Simulation summary

Li3MgAg4 in Im-3m
functional: GGA-PBEsol
remark: doubtful: it includes the strain energy of another functional's geometry
enthalpy of mixing ΔH_mix from the Pm3̄m end members MgAg and LiAg: 7.367 meV per atom

LiMgAg₂ in P4/mmm
functional: r²SCAN
remark: doubtful: the cell and its end members may not have kept one structure
enthalpy of mixing ΔH_mix from the Pm3̄m end members MgAg and LiAg: 6.831 meV per atom

Li2MgAg3 in P-3m1
functional: GGA-PBEsol
remark: doubtful: it includes the strain energy of another functional's geometry
enthalpy of mixing ΔH_mix from the Pm3̄m end members MgAg and LiAg: 1.848 meV per atom